Simulation summary

formula	space group	functional	result
Ba3As2S7	C2/c	r2SCAN+rVV10	energy above the convex hull 7 meV/atom; cohesive energy Ec 4.27 eV atom⁻¹; volumetric mass density 3.83 g/cm^3
BrCu6GaO8	Fm-3m	r²SCAN	mean Bader atomic volume of copper 9.9 Å3; mean Bader atomic volume of gallium 7.7 Å3; mean Bader atomic volume of bromine 29.4 Å3; mean Bader atomic volume of oxygen 10.6 Å3
BCo4Tb	P6/mmm	r²SCAN	N_5d(EF) of Tb in states/(eV·Tb atom) 0.29; N_3d(EF) of Co in states/(eV·Co atom) 0.60; N_2p(EF) of B in states/(eV·B atom) 0.23
Al4CaPd2	P42/mnm	r²SCAN	real relative permittivity (n² − k²) at 633 nm -11; imaginary dielectric function ε2(633 nm) 20
β-magnesium silver antimonide	P4/nmm	r²SCAN	shortest Mg–Sb distance 2.88 Å; shortest Ag–Sb distance 2.92 Å
Au2PdSb2Sn2	C2/m	r²SCAN	spectral extent of optical hyperbolicity 0.00 eV; absorptive part ε2 of the interband dielectric function averaged from 800 to 2500 nm 48
NbO6PaV	P-31c	r2SCAN+U	V/N 12.3 Å³/atom
CsLiAg2Cl4	I-42m	r2SCAN+rVV10	average Cs Bader charge 0.84 e; average Li Bader charge 0.90 e; average Ag Bader charge 0.58 e; average Cl Bader charge -0.72 e
ordered Mg0.25Cd0.75Se	P-43m	r2SCAN+rVV10	density-of-states mass of conduction electrons 0.14 m₀; conduction-band effective DOS at 300 K 1.3e+18 cm⁻³; energy difference between the first and second conduction bands 1.92 eV; valence-band hole effective mass 0.89 m₀; hole DOS mass mdh 2.7 m₀; valence-band effective DOS at 300 K 1.1e+20 cm⁻³
FeIr9Mn2	P4/mmm	r²SCAN	elastic constant C11 441 GPa; elastic constant C12 218 GPa; elastic constant C13 216 GPa; elastic constant C33 443 GPa; elastic constant C44 209 GPa; elastic constant C66 221 GPa
Br8KPu2	P-1	r2SCAN+rVV10	shortest Pu–Br distance 2.71 Å; shortest K–Br distance 3.29 Å
C15H13N3O2	P-1	r2SCAN+rVV10	me* at 25° from a 3.6 m₀; electron effective mass along an axis tilted 6 degrees from [101] 6.7 m₀; electron effective mass at 8° from the normal to the ac plane 26 m₀
OsSbSe	P21/c	r²SCAN	elastic constant C11 273 GPa; elastic constant C12 78.8 GPa; elastic constant C13 75.8 GPa; elastic constant C22 324 GPa; elastic constant C23 65.0 GPa; elastic constant C33 283 GPa
Au7Bi2Ge	P-4m2	r²SCAN	plasma energy ħω_p 4.15 eV; rms band velocity at the Fermi level 6.05 ×10⁵ m/s; ρλ 18.5 ×10⁻¹⁶ Ω m²; lowest Drude plasma frequency 2.71 eV; maximum Drude plasma frequency 4.70 eV; ρλ product along the best axis 14.8 ×10⁻¹⁶ Ω m²
AgBr6EuFr2	Fm-3m	r2SCAN+rVV10	4d orbital population per Ag atom (occupied states) 9.8; Ag 4d-band center vs. EF (occupied states) -2.53 eV; 5d orbital population per Eu atom (occupied states) 1.7; 4f orbital population per Eu atom (occupied states) 6.5; Eu 4f-band center vs. EF (occupied states) -0.87 eV; 4p orbital population per Br atom (occupied states) 5.5
CrCuS4Zr	Cm	r²SCAN	energy above the convex hull 52 meV/atom; cohesive energy Ec 4.75 eV atom⁻¹; volumetric mass density 4.03 g/cm^3
Co3Sc2Si4	Cmce	r²SCAN	ħω_p (intraband, unscreened) 3.05 eV; minimum Drude plasma frequency over polarization directions 2.71 eV; lowest bulk plasmon energy 19.22 eV; solar absorptance of an opaque sample 47 %; fraction of daylight transmitted by a 10-nm-thick film 29 %; spectral extent of optical hyperbolicity 0.00 eV
Ca2IrO6Y	P21/c	r²SCAN	N(EF) 0.28 per eV per atom
Au3Ba6Rh	P21/c	r²SCAN	EFG tensor eigenvalue Vzz for Rh -1.71 ×10²¹ V/m²; EFG asymmetry parameter η at the Rh site 0.44
BrLaO5Te2	I4/mmm	r2SCAN+rVV10	energy above the convex hull 0.0 meV/atom; cohesive energy Ec 4.70 eV atom⁻¹; volumetric mass density 6.69 g/cm^3; E_form (SOC) -1.917 eV atom⁻¹
LiPbS3Y	C2/m	r²SCAN	energy separation ΔE to the next valence band 0.50 eV
CoIr2Te6	C2/m	r²SCAN	shortest Co–Te distance 2.57 Å; shortest Ir–Te distance 2.62 Å
Li4Br3F	Pmn21	r2SCAN + SOC	SOC-corrected r2SCAN band gap 5.28 eV
Cu4La5Zn	P4/mmm	r²SCAN	R at λ = 450 nm 55 %; R at λ = 550 nm 54 %; R at λ = 633 nm 54 %; R at λ = 650 nm 54 %